Computed values

[r2SCAN+rVV10] (0001)-oriented wurtzite-type Al₀.₆₇Sc₀.₃₃N between Ru(0001) electrodes at zero bias, 8 cation planes thick, ordered alloy with zigzag chains of the rarer cation, hcp Ru strained to fit the film, abrupt single-domain model, with 1/3 N removed for each outermost cation at its top interface, polarized away from the top interface, at the interface that the polarization points toward (remark: not checked against measurements): areal density of contacts between aluminum in the film and ruthenium in the electrode = 15.7 per nm², closest Al(film)···Ru(electrode) contact = 2.60 angstrom, ⟨d⟩ of Al(film)–Ru(electrode) contacts = 2.86 angstrom, areal density of contacts between scandium in the film and ruthenium in the electrode = 14.5 per nm², closest Sc(film)···Ru(electrode) contact = 2.76 angstrom, ⟨d⟩ of Sc(film)–Ru(electrode) contacts = 3.23 angstrom
[HSE06 ΔSCF on r2SCAN geometries] amorphous In-Ga-Zn-O (In:Ga:Zn = 2:1:2), metal atom (of those within 4 Å) whose 1s level changes most at an O vacancy (charge +2) (remark: not checked against measurements; a learned potential made the glass; some sites include a lasting rearrangement of the glass): dispersion (1 s.d.) of gallium 2p core-level shifts among the 4 such sites occupied by gallium = 0.21 eV, dispersion (1 s.d.) of indium 3d core-level shifts among the 15 such sites occupied by indium = 0.29 eV, dispersion (1 s.d.) of zinc 2p core-level shifts among the 12 such sites occupied by zinc = 0.57 eV
[rev-vdW-DF2] step Al(CH₃)₂* → Al(CH₃)* + CH₃* on the θ phase of CuAl₂, (101) facet, Al/Cu-terminated (remark: this method puts whole depositions too far uphill): reaction energy E_rxn, non-interacting separate adsorbates = -0.08 eV
[rev-vdW-DF2] CO on Si-terminated tetragonal WSi₂(112) with 12.9 preadsorbed O atoms per nm², lateral cell area: 1.24 nm² (remark: this method missed its lab check on clean surfaces; the surface itself rearranges; may include a further rebuilding of the surface): binding energy to the surface (negative if bound) = -1.09 eV, E_ads − E_ads(clean surface), positive if weaker = -0.24 eV
[r2SCAN+rVV10 on rev-vdW-DF2 geometries] clean aluminum (111) surface, ordered monolayer of the phosphonic acid C18H39O3P (R-PO(OH)2 → RPO3H* + ½ H2, R = octadecyl), areal density 4.15 nm⁻², 2-molecule supercell (remark: not checked against measurements): bare-substrate work function = 4.15 eV
[harmonic transition-state theory on RPBE//rev-vdW-DF2] reaction Si₂H₆* + Br* → SiH₃SiH₂* + HBr* on Sc/Si-terminated ScSi(010) (axes c < a < b) (remark: no saddle, and the path may rise further): base-10 logarithm of the per-site forward rate constant in s⁻¹ at 200 °C and unit coverages = -16.3, base-10 logarithm of the per-site forward rate constant in s⁻¹ at 300 °C and unit coverages = -10.8, base-10 logarithm of the per-site forward rate constant in s⁻¹ at 400 °C and unit coverages = -7.0, log₁₀(k_−1/s⁻¹), reverse step, per site with θ = 1 for each reacting adsorbate, T = 300 °C = 8.2
[r2SCAN on r2SCAN+rVV10 geometries] amorphous Nb2O5, one Kr atom, at one cell's bottleneck, in a ring of 5 Nb and 5 O atoms, centred 1.97 Å from the nearest atom of the undisturbed glass, closest contact Kr to O 2.53 Å (remark: not checked against measurements; a learned potential made the glass; bonds of the glass change; one of the path's saddles is unconfirmed, so the barrier may be too low): E_TS − E_gas for permeation (TS: highest point of the easiest path through the glass, gas: free-gas reference state) = 4.16 eV, migration energy E_m (deepest site to the peak of the lowest-barrier path across the glass) = 3.48 eV
[r2SCAN] zinc-blende CdTe [F4̄3m], (V_Te–Ag_Cd) defect complex, in the q = +1 charge state (remark: such values missed their lab check, which had only other elements): initial-state Te 3d core-level binding-energy shift relative to the perfect crystal, averaged over 3 atoms 3.4 Å from the defect center = 0.01 eV, initial-state Cd 3d core-level binding-energy shift relative to the perfect crystal, averaged over 3 atoms 4.4 Å from the defect center = 0.66 eV, initial-state Cd 3d core-level binding-energy shift relative to the perfect crystal, averaged over 3 atoms 4.8 Å from the defect center = 0.15 eV, initial-state Te 3d core-level binding-energy shift relative to the perfect crystal, averaged over 2 atoms 5.0 Å from the defect center = 0.36 eV, initial-state Cd 3d core-level binding-energy shift relative to the perfect crystal, averaged over 3 atoms 5.5 Å from the defect center = 0.06 eV, initial-state Te 3d core-level binding-energy shift relative to the perfect crystal, averaged over 3 atoms 6.2 Å from the defect center = 0.41 eV
[HSE06 ΔSCF on r2SCAN+rVV10 geometries] hydroxylated anatase TiO₂ (001) facet with 4.7 singly coordinated OH groups per nm², Xe atom (bonded to 2 F) of intact adsorbed XeF2, adsorbed at a surface density of 0.78 × 10¹⁴ per cm² (remark: its lab check passed, but had no case like this; the real surface's full reconstruction is left out; at best metastable, as a reacted form is lower; less sure, as electrons probably drifted into a level that the hole pulls down): Xe 3d5/2 binding energy (referenced to the vacuum level of the adsorbate-free surface, calibrated to one measured line) = 678.55 eV
[PBEsol] H-passivated Si(100)-2×1 surface made up of H–Si–Si–H dimers, band of the symmetric C-H stretch of CH3 bonded to C (6 modes per cell) at the reacting site after the step Si-H* + Hf(NEt2)4 → Si-Hf(NEt2)3* + HNEt2, A_cell = 1.2 nm² (remark: not checked against measurements; the product may have lower forms): integrated IR absorption intensity per cell, polarised along the surface normal = 19 km/mol
[r2SCAN] MgO [Fm-3m], Ge on Mg's site, net spin 1 μB at charge +1 and 0 μB at charge 0 (remark: one charge is never the lowest (negative U); from an extrapolated curve; such barriers missed their lab check, and real ones can be far lower): classical electron-capture energy barrier from the crossing of the configuration-coordinate curves, initial charge +1 = 0.26 eV
[DD-RSH-CAM] InAlP₂ [P4̄m2], Mn_In (remark: this method missed its lab check on levels): free-to-bound emission linewidth at 300 K (electron capture in charge state 0) = 0.23 eV
[r2SCAN+rVV10] rhombohedral Bi₂Te₃ [R3̄m], Sn_Bi: number of unpaired electrons (q = 0) = 1, number of unpaired electrons (q = -1) = 0.0, Sn local moment for q = 0 (PAW sphere) = 0.12 μB
[TASK] an O vacancy near the interface of orthorhombic HfO2(100) on amorphous Al2O3, 0.1 Å into the amorphous Al2O3 from interface 2, at a site bonded to 2 Al + 2 Hf (remark: one site in one model; shallow levels aren't counted; a lower structure may be missing): stable charge state with the Fermi level at the VBM of orthorhombic HfO₂ = 2 e, stable charge state with the Fermi level at the CBM of orthorhombic HfO₂ = -2 e
[r2SCAN] co-substituted orthorhombic ZrO₂ (space group Pbcn, No. 60) with 6.25% Sc occupancy of the cation sites and 3.12% Cl occupancy of the anion sites, fully relaxed Zr₃₀Sc₂O₆₂Cl₂ supercell, one special quasi-random structure (remark: not checked against measurements): shortest axis of the pseudocubic unit cell = 5.023 angstrom, median of the three pseudocubic lattice parameters = 5.255 angstrom, max(a_pc, b_pc, c_pc) = 5.726 angstrom
[r2SCAN+rVV10] m-ZrO₂(001) with a bridging OH density of 7.5 nm⁻², etch step *Zr + *OH + HF(g) + HF(g) → *Zr-F + HF(g) + H2O(g) (HF turning OH into H2O, with a second HF as the proton's relay), 1.07 nm² slab model (remark: not checked against measurements; a better way to the gas may need less; no saddle was found; the barrier from the intact adsorbed state is unknown): overall reaction barrier, taken as the greatest climb from any state to a later one on the energy profile including desorption = 2.04 eV
[rev-vdW-DF2] α-cristobalite SiO₂(101) with a single-silanol density of 4.9 nm⁻², band of the antisymmetric N-C stretch of CH3 bonded to N (mixed with the rock of CH3 bonded to N; 2 modes per cell) at the reacting site after the step O-SiMe3* + Sn(NMe2)4 → O-Sn(NMe2)3* + SiMe3(NMe2) (earlier: SiMe3(NMe2) binds at O-H and loses NMe2 as HNMe2), A_cell = 1.6 nm² (remark: such values missed their lab check in r2SCAN+rVV10; the product may have lower forms): intensity-weighted band centre (harmonic) = 1162 1/cm
[HSE06] 4H-SiC [P63mc], N on C's site next to P on C's site, in its lowest form at each charge (remark: not checked against measurements): algebraically smallest eigenvalue of P_ij, the elastic dipole tensor, in the 0 charge state (positive if the crystal expands) = 12.0 eV, middle principal value of the elastic dipole tensor P_ij at q = 0 (positive = expands the crystal) = 13.9 eV, largest principal value of the elastic dipole tensor in charge state 0 (positive for lattice expansion) = 19.9 eV
[ωB97M-V/SMD//B3LYP-D4] TS-4 in the aqueous HF₂⁻ etching of SiO₂, modelled as Si-O bond cleavage in the SiF₃-OSi(OH)₃ cluster, 2 further explicit waters, etchant at 1 mol/L, associative path; at this point: Si-O breaks: Wiberg bond order between the central Si and the leaving O = 0.04, IAO partial charge of the central Si = 2.09 e, net atomic charge of the leaving O from IAO population analysis = -0.92 e
[TASK on r2SCAN geometries] AlSb (F-43m) with Be on 1.56% of the Al sites (2.7×10²⁰ cm⁻³), periodic array of neutral dopants, at the undoped r2SCAN+rVV10 lattice, no spin-orbit coupling (remark: not checked against measurements): number of mobile holes per impurity atom = 1
[r2SCAN+rVV10] an S vacancy near the interface of amorphous Al2O3 on monolayer MoS2, 1.5 Å into the monolayer MoS2 from interface 1, total charge +2, reaction: H in the S vacancy + H on a nearby anion → the vacancy + H2 (remark: one path at one site in one model; only H's modes are counted; not checked against measurements): ZPE(TS) − ZPE(initial state), H isotope = -0.040 eV, ZPE correction to E_a,fwd with D in place of H = -0.028 eV, zero-point shift of the backward barrier, protium = -0.043 eV, ΔZPE‡_rev (D) = -0.030 eV, reaction-energy shift from zero-point motion for ¹H = 0.003 eV, ZPE correction to ΔE_rxn with D in place of H = 0.002 eV
[rev-vdW-DF2] reaction Ru(CH2CHCHCH2)(PhEt)* → Ru(cyclo[C(CHCH3)CHCHCHCHCH])(CH2CHCHCH2)* + H* on Ru(0001) precovered with 1.3 PhEt per nm², 1.59 nm² cell, PhEt: ethylbenzene (remark: this method missed its lab check on clean surfaces' barriers; an adsorbate's ring lies on the surface, and has nearly left its metal): reaction barrier measured from the adsorbed reactant = 0.43 eV
[r2SCAN] CuAu-I ordered InGaAs₂, (Zn_Ga–S_As) defect complex, In and Ga in alternate (001) planes (the real alloy is mostly random), charge 0, Cs symmetry, atom: the defect's S, with 1 Ga, 1 Zn and 2 In as neighbours: highest single-atom vibrational wavenumber with all other atoms frozen = 249 1/cm, middle principal Einstein frequency of the atom with the rest of the lattice held fixed = 235 1/cm, Einstein wavenumber along the softest principal axis (all other atoms fixed) = 200 1/cm, Einstein frequency along the stiffest axis (all other atoms fixed, 64-site supercell, single k-point) = 248 1/cm
[optB88-vdW//rev-vdW-DF2] elementary step SiH₂I₂* → SiHI₂* + H* on NbSi₂(101̄2) (Si termination) with CH₃O pre-adsorbed at 7.8 per nm², lateral cell area: 1.53 nm² (remark: the same calculation in rev-vdW-DF2 missed its lab check on clean surfaces' barriers; the surface itself rearranges; includes a transfer of charge that depends on the cell, and is probably overstated; the barrier may be too high, as the path starts above the reactants' lowest state; the layer rearranges into a higher form than its reference, and a lower one may exist; the barrier may be too low, as DFT didn't follow the whole path): reverse barrier height, E_b,rev, from products at infinite separation on the surface = 1.11 eV